First-principles data

C7H16N2O9 [P21212] was studied in r²SCAN+rVV10 shifted to the HSE06 gap, where its E_onset (direct absorption, α = 1/μm) equals 5.46 eV, its computed onset energy in excess of the band gap Eg equals 0.31 eV, its E_onset (direct absorption, α = 10/μm) equals 6.43 eV, its direct contribution to the absorption coefficient at 589 nm equals 0.00 per μm and its ideal solar cell efficiency for a 0.5 μm thick absorber with direct absorption only equals 0.0 %.
Within r²SCAN+rVV10, AuGeSb2 [I-42d, No. 122] is found to have a real relative permittivity (n² − k²) at 633 nm of 2.0 and an ε″(633 nm) of 13.